{"formula": "Al1 O4 Ta1", "sg": "C2/m, no. 12", "case": "(100) surface plane, 5.8 Å film", "xc": "DFT-PBEsol", "calculated E_g [eV]": 4.38}
{"formula": "4H-Ge", "case": "(0001) surface plane, 20.0 Å film, hydrogen-capped", "xc": "HSEsol", "calculated E_g [eV]": 0.58}
{"formula": "antifluorite K2S", "xc": "TPSS", "calculated E_g [eV]": 2.79}
{"formula": "Ge1 S2 Se2 Sn1", "sg": "Pm, no. 6", "case": "nanosheet, 1 layer", "xc": "HSE06@PBE", "calculated E_g [eV]": 1.09}